DFT results

r2SCAN meta-GGA run on Na2BaCuV2O8 [C2/c], at 300 K finished: frequency at 50% cumulative lattice thermal conductivity for 100 nm grains = 57 cm-1, frequency at 90% cumulative lattice thermal conductivity for 100 nm grains = 214 cm-1
r2SCAN meta-GGA run on CaTiN2 [Pmmn], at 600 K finished: frequency at 50% cumulative lattice thermal conductivity for 100 nm grains = 204 cm-1, frequency at 90% cumulative lattice thermal conductivity for 100 nm grains = 595 cm-1
r2SCAN+U run on tetragonal CrSnIrO₆ [P4₂nm], absolute temperature 300 K finished: frequency at 50% cumulative lattice thermal conductivity for 100 nm grains = 108 cm-1, frequency at 90% cumulative lattice thermal conductivity for 100 nm grains = 223 cm-1
r2SCAN meta-GGA run on monoclinic TaNbO₂N₂ [C2/m], absolute temperature 600 K finished: frequency at 50% cumulative lattice thermal conductivity for 100 nm grains = 87 cm-1, frequency at 90% cumulative lattice thermal conductivity for 100 nm grains = 456 cm-1